Simulation summary

rock-salt GaN with 6.25% Ge substitution and 2.08% compensating cation vacancies (both per cation site), unstressed, disorder represented by a single Ga44Ge3N48 quasirandom cell by PBEsol (remark: not checked against measurements) -> lattice constant a 4.218 Å
wurtzite GaN with Mg on 8.33% of the cation sites and Nb on 4.17% of the cation sites, stress-free, one quasi-random Ga42Mg4Nb2N48 cell by LDA (remark: not checked against measurements) -> lattice constant a 3.179 Å, lattice constant c 5.156 Å